Calculations on wurtzite gallium arsenide(10-10) [P6_3mc] (7.0 Å thick) with PBEsol yield a VBM depth below vacuum of 5.04 eV. When GaAs (F-43m) is measured, the ionisation energy is 5.5 eV (photoemission threshold).
Calculations on ordered TaAs0.5P0.5(11-20) [P-6m2] (5.0 Å thick) with PBEsol yield a work function Φ of 4.50 eV.
With PBE, we obtain for Mg2ZnSi3N6 [P31m] a bulk modulus of 153 GPa.
With rSCAN, we obtain for a Bi-on-Mo substitution in NbMoSe4 [P-6m2] (1 out of 4) an average DOS within approximately ±0.4 eV of the Fermi level of 0.587 states/eV per atom.
With r2SCAN, we obtain for In4AlN2Sb3 [Cm] an average DOS within approximately ±0.4 eV of the Fermi level of 0.219 states/eV per atom.
With PBE, we obtain for ordered PbS0.2Se0.8(100) [Immm] (4.4 Å thick) an average nearest-neighbor distance of 2.824 Å, a height difference between the highest and lowest nuclei in the film of 1.970 Å and a shortest interatomic contact of 2.732 Å.
With LDA, we obtain for boron nitride (BN) [P-6m2] an average electron effective mass of 0.83 m_e.
Calculations on corundum vanadium sesquioxide with PBEsol yield a length of lattice vector a of 4.773 Å, a c-axis lattice parameter of 14.21 Å, a density of 5.327 g/cm3, an average nearest-neighbor distance of 1.945 Å and a shortest interatomic contact of 1.945 Å. In the lab, it shows a = 4.94, c = 13.95 Å (D5_1 type (corundum)) and a density of 4.87 g/cm³ (293 K).
Calculations on ZrTa5C6 [C2/m] with PBE yield a shortest interatomic contact of 2.225 Å.
Calculations on NiAgCu2 [P3m1] with r2SCAN yield a length of lattice vector a of 2.633 Å, a c-axis lattice parameter of 8.491 Å, a density of 9.562 g/cm3, an average nearest-neighbor distance of 2.523 Å and an average nearest-neighbor distance around Ni (CN = 12) of 2.612 Å.
With r2SCAN, we obtain for Cu12AlZnBi2 [P-6m2] an average DOS within approximately ±0.4 eV of the Fermi level of 0.302 states/eV per atom and an excess enthalpy over a mechanical mixture of P-6m2 Cu6AlBi and P-6m2 Cu6ZnBi of -0.308 meV/atom.
Calculations on a neutral P vacancy (site 2 of 2) in B4NP3 [Pmm2] (supercell of 32 atoms) with PBEsol (remark: doubtful: the moment doesn't fit the electron count, so bands are partly filled on this k-mesh) yield a total spin magnetic moment of the cell of 0.851 Bohr magnetons and a largest atomic spin magnetic moment of 0.131 Bohr magnetons.
Calculations on ZrTi2NbN4 [R3m] with MACE-MPA-0 (machine-learned potential) yield a cell volume per atom of 10.6 Å³/atom.
Calculations on In3PAsSb [P3m1] with HSEsol yield a theoretical band gap of 0.00 eV.
Calculations on a (111) slab of indium (In) [Im-3m] (7.7 Å thick) with r2SCAN+SOC (remark: doubtful) yield a density of states at the Fermi energy of 0.279 states/eV per atom.
With PET-OMat-S+D3(BJ) (machine-learned potential), we obtain for PbTiCl3I3 [P3] an enthalpy of formation of -1.33 eV atom⁻¹.